{"formula": "hydroxylated monoclinic ZrO₂ (001) facet with 7.5 μ-OH groups per nm²", "case": "surface Zr atom (bonded to 6 O, and to N of the adsorbate; 1.1 Å below the adsorbate-free surface's top heavy atom) beside the adsorbed product of the step O-H* + Ta(NMe2)5 → O-Ta(NMe2)4* + HNMe2, adsorbed at a surface density of 0.93 × 10¹⁴ per cm²", "xc": "r2SCAN on r2SCAN+rVV10 geometries", "remark": "the product may have lower forms", "Bader atomic charge q(Zr) in the electronic ground state [e]": 2.65, "Zr Bader charge (core-hole state, incl. hole charge) [e]": 2.66}